Computed values

Be2MgSe3 (010) (space group Cc, no. 9), t_film = 11.5 Å
functional: TASK
valence band maximum below the vacuum level: 6.1 eV

Zn2MgTe3 (100) (space group I-4m2, no. 119), t_film = 8.7 Å
functional: DFT-LDA
valence band maximum below the vacuum level: 5.6 eV